HSE06 ΔSCF on r2SCAN+rVV10 geometries predicts that a Hf atom (bonded to 4 Cl, and to 2 O of the surface) of intact adsorbed HfCl4 on clean monoclinic HfO2(001) slab (coverage 0.95 per nm²) (remark: not checked against measurements; the surface is metastable, as it has a lower form; partly dissociated, with a bond stretched by over 18%; a bond of the surface opens; less sure for a transition metal in a compound) has a XPS chemical shift of Hf 4f7/2 vs. Hf bonded to 4 Cl in HfCl4(g) of -1.86 eV.